Computed values

According to HSE06 hybrid DFT, a carbon-for-boron substitution in Sc2TiRh5B2 (No. 127) (1 in 8) (remark: doubtful: it includes the strain energy of another functional's geometry) has a substitution energy E_sub of 2.47 eV.
At the PBEsol+DMFT level, CdFe2O4 (No. 141) shows a largest long-lived d-shell local moment in the paramagnetic state of 4.734 Bohr magnetons and a max. d-shell μ_inst of 4.758 Bohr magnetons.
According to HISS+SOC, the BiAs3Se6(010) surface (No. 11) (3.8 Å film) has a calculated direct band gap of 2.267 eV.
According to DFT (PBEsol), a gallium-for-indium substitution in BiInO3 (No. 161) (1 in 8) has a substitution energy E_sub of -0.49 eV.